Simulation summary

Formula & Space group & System & Method & Remark & Surface energy [J/m²] \\
\hline
Sn$_{4}$SeTe$_{3}$(110) slab & P2/c, monoclinic & t$_{film}$ = 11.1 Å & MACE-MPA-0 (machine-learned potential) & - & 0.1 \\
Ti$_{5}$S$_{4}$(110) slab & I4/m, tetragonal & t$_{film}$ = 13.2 Å & PBEsol & - & 0.7 \\
TaRh & Pmma & (001) surface, 14.3 Å film & vdW-DF3-opt2 & doubtful: it includes the strain energy of another functional's geometry & 2.7 \\
CoWP$_{2}$(11-20) slab & P6$_{3}$/mmc, hexagonal & t$_{film}$ = 8.2 Å & N12 & - & 2.7 \\
CdZn3S4 & Pmn21 & (010) surface, 13.4 Å film & PET-MAD-S 1.6 (machine-learned potential) & - & 0.6 \\
WTiO$_{4}$(110) slab & Pmc2$_{1}$, orthorhombic & t$_{film}$ = 3.6 Å & BLYP & doubtful: it includes the strain energy of another functional's geometry & 0.3 \\
AuSb(010) slab & Pnma, orthorhombic & t$_{film}$ = 7.6 Å & r2SCAN & doubtful & 0.6 \\
LaCrS3 & Pnma & (001) surface, 19.4 Å film & PBEsol & - & 0.9 \\
AgCd$_{2}$AlO$_{4}$(100) slab & I-42m, tetragonal & t$_{film}$ = 7.6 Å & LDA & doubtful: it includes the strain energy of another functional's geometry & 1.4 \\
CsTlTe(11-20) slab & P3m1, trigonal & t$_{film}$ = 7.5 Å & r²SCAN+SOC & - & 0.2 \\
Mo2Si3Ge & Amm2 & (010) surface, 9.1 Å film & r2SCAN & - & 2.1 \\
Ti$_{4}$FeZn(110) slab & P4/mmm, tetragonal & t$_{film}$ = 8.3 Å & PBEsol & - & 2.2 \\
Mg2RhAl3 & P63/mmc & (10-10) surface, 9.1 Å film & r2SCAN & - & 1.0 \\
Ba2CdBi2 & Cmc21 & (100) surface, 5.0 Å film & PBEsol & - & 0.6 \\
In$_{3}$AlN$_{2}$As$_{2}$(010) slab & Cm, monoclinic & t$_{film}$ = 3.6 Å & r2SCAN & - & 0.4 \\
Ti$_{5}$AuIn$_{4}$(101) slab & P4/mmm, tetragonal & t$_{film}$ = 11.7 Å & r2SCAN & - & 1.7 \\